Compound & System & Method & Remark & Result \\
\hline
bare Cu(111) & trihydrido(trimethylamine)aluminium adsorbed on a full inhibitor layer of butanethiol (bound by BuSH → C4H9S* + ½ H2; 6.1 per nm²), 1.48 nm² cell, gas at 10 Pa & transition-state theory on optB88-vdW//r2SCAN+rVV10 & not checked against measurements; with estimated vibrations & log10(θ) at adsorption-desorption equilibrium for the intact molecule, 250 °C, reactions ignored -9.3 \\
chlorinated (-111) surface of monoclinic HfO₂ with terminal and bridging Cl coverages of 2.3 and 6.9 nm⁻², respectively & reaction Cl* + MoF6 → F* + MoF5Cl, 1.31 nm² supercell & r2SCAN+rVV10 & includes the strain of a crowded layer; the saddle covers only part of the step & Mo–Cl separation at the saddle point for the bond that forms 2.68 angstrom; F–Hf separation at the saddle point for the bond that forms 2.76 angstrom; d_TS(Mo–F) of the bond cleaved in the reaction 1.92 angstrom; d_TS(Cl–Hf) of the bond cleaved in the reaction 2.66 angstrom; lower bound for the imaginary normal-mode frequency of the first-order saddle point 68 cm^-1; ΔZPE‡ relative to the separated reactants 0.05 eV \\
a-SiO₂ with an OH site density of 4.1 sites/nm² & reaction O-H* + HfCl4 → O-HfCl3* + HCl at a full inhibitor layer of phenylphosphonic acid (bound by PhPO3H2 + OH* → PC6H6O3* + H2O; 3.4 per nm²), less one molecule per cell,, 1.45 nm² supercell & rev-vdW-DF2//r2SCAN+rVV10 & not checked against measurements; one patch of a glass that a learned potential made; the slab has a lower form & energy of the transition state with respect to the separated reactants -0.01 eV; energy barrier with respect to the adsorbed state 1.64 eV; change in transition-state energy due to the inhibitor (inhibited − uninhibited, most favorable site on each) 0.45 eV; ΔE_r for forming the adsorbed products from the non-interacting reactants -0.08 eV; reaction energy between isolated reactants and isolated products -0.40 eV \\
amorphous Si3N4 with 4.3 F and 4.3 NH per nm² & reaction Ru(dmbd)(CO)3 → RuC9H10O3* (in which the surface's Si-N bond parts; Ru(dmbd)(CO)3 = tricarbonyl(2,3-dimethylbutadiene)ruthenium), 1.16 nm² cell & optB88-vdW//r2SCAN+rVV10 & r2SCAN+rVV10 missed its lab check on barriers; its edge-sharing tetrahedra may be unusually reactive; one patch of a glass that a learned potential made; the slab has a lower form & energy barrier with respect to the adsorbed state 2.06 eV; energy of the transition state with respect to the separated reactants 1.09 eV \\
pristine (100) surface of TiN & MoCl5 adsorbed on a full inhibitor layer of benzoic acid (bound by PhCOOH → C7H5O2* + ½ H2; 5.6 per nm²), 1.78 nm² periodic slab, gas held at 10 Pa & transition-state theory on rev-vdW-DF2//r2SCAN+rVV10 & not checked against measurements; each molecule is taken to wait as the bound ion; the adsorbed precursor is ionized, so this holds only at about one per cell; with estimated vibrations & log10(θ) at adsorption-desorption equilibrium for the intact molecule, 400 °C, reactions ignored -1.5 \\
amorphous Al₂O₃ with an OH density of 7.2 nm⁻², functionalized through Ru(chd)(CO)₃ → Ru(chd)(CO)₂* + CO, chd = cyclohexadiene & reaction Ru(chd)(CO)2* + H2 → Ru(chd)(CO)(H2)* + CO, 1.11 nm² periodic slab, gas held at 10 Pa & transition-state theory on ωB97M-V//r2SCAN+rVV10 & not checked against measurements; one patch of a glass that a learned potential made; the ligand could probably leave far faster unaided; the slab has a lower form & log10(k/s⁻¹) from the adsorbed state at 250 °C -2.1 \\
bare Ru(0001) & reaction [C6H5O]* + Hf(NMe2)4 → NMe2* + [C6H5O]Hf(NMe2)3* (Hf(NMe2)4 = tetrakis(dimethylamido)hafnium) at a full inhibitor layer of phenol (bound by phenol → C6H5O* + ½ H2; 2.5 per nm²), 1.57 nm² cell, gas at 10 Pa & transition-state theory on optB88-vdW//r2SCAN+rVV10 & not checked against measurements; an unconfirmed saddle; the product can fall back, so it assumes a further step that takes 1 s; with estimated vibrations & log10(r_net / s⁻¹) per site at 150 °C, competing reactions neglected -9.5; log10(r_net / s⁻¹) per site at 250 °C, competing reactions neglected -11.1; log10(r_net / s⁻¹) per site at 350 °C, competing reactions neglected -12.5 \\
Si(100)-(2×1), with one H on each dimer atom, carrying the product of Mo(C6H6)2 → Mo(C6H6)* + C6H6 & H2 adsorbed, 1.18 nm² cell & r2SCAN+rVV10 & a bond of the adsorbed molecule is much longer than in the gas; the precursor's own reaction is doubtful & change in surface dipole moment per simulation cell upon adsorption (positive when its positive end faces outward) 0.27 e Å; zero-point energy correction to the adsorption energy 0.15 eV; ΔS_ads (harmonic, 250 °C, 1 bar) -126 J/(mol K) \\